Computed values

pristine GaAs(110), surface As atom (bonded to 3 Ga, and to Al of the adsorbate; 0.1 Å below the adsorbate-free surface's top heavy atom; one of 2 alike) beside the adsorbed product of the step AlMe3 → AlMe2* + Me*, θ = 0.74 nm⁻²
functional: HSE06 ΔSCF on r2SCAN+rVV10 geometries
remark: its lab check passed, but had no case like this; the product may have lower forms
As 3d5/2 BE shift from the substrate signal: -0.07 eV